First-principles data

| Compound | Space group | Functional | Volume [Å³ per atom] |
|---|---|---|---|
| AuBi2PrO4 | P4/mmm | r2SCAN+rVV10 | 17.4 |